Simulation summary

[HSE06-D3(BJ)//r2SCAN+rVV10] single-silanol-terminated (101) surface of α-cristobalite SiO2 with a hydroxyl density of 4.9 nm⁻², etch step (*O)3Si(OH) + H2O(g) + NH3(g) → (*O)2Si(OH)2 + *OH + NH3(g) (H2O breaking the Si-O back bond, with NH3 as the proton's relay), simulation box with 1.63 nm² in-plane area (remark: not checked against measurements; a better way to the gas may need less): desorption energy of the gas-phase product = 0.67 eV
[HSE06-D3(BJ)//r2SCAN+rVV10] hydrogen-passivated silicon (001) 2×1 surface at +1.5% strain parallel to the surface, reaction H* + H* → H2(g) (recombinative desorption; both atoms leave one Si atom) with both atoms from the first of two neighbouring top atoms that aren't dimerised (SiH-H and SiH-H), slab model with a 2.44 nm² lateral cell (remark: not checked against measurements; includes a rearrangement after desorption): E_des of the gaseous product = -0.06 eV
[ωB97M-V//r2SCAN+rVV10] amorphous HfO2 film surface carrying 6.7 fluorine atoms per nm², etch step *HfF5 + *O + HF(g) + HF(g) → *HfF5-F + *O-H + HF(g) (HF splitting its H-F bond over HfF5 and O, with a second HF as the proton's relay), at a site where one Hf atom starts bonded to F at 1.89, F at 2.06, F at 2.09, F at 2.15, F at 2.16, O at 1.96 Å, 1.19 nm² cell (remark: not checked against measurements; a better way to the gas may need less; one patch of a glass that a learned potential made; one site of one small amorphous model; the surface is metastable, as it has a lower form): desorption energy (E_des) of the gas-phase product = 0.85 eV
[r2SCAN+rVV10] Si0.5Ge0.5(100)-(2×1), with one H on each dimer atom, etch step (*Ge)2(*SiH)GeH + Cl(g) → (*Ge)2(*SiH)Ge• + HCl(g) (Cl• taking H), 1.22 nm² cell (remark: not checked against measurements; one random arrangement of the alloy): desorption energy of the gas-phase product = 0.23 eV